First-principles data

Crystal	Space group	Theory	Theoretical band gap [eV]
Rb2NpPuO6	Fm-3m	hybrid DFT (HSE06)	2.75
La2CrO2Se2	P-1	hybrid DFT (HSE06)	2.08
AgCrO3F	C2/m	hybrid DFT (HSE06)	2.78
Co2Sn3Se3	R-3	hybrid DFT (HSE06)	0.93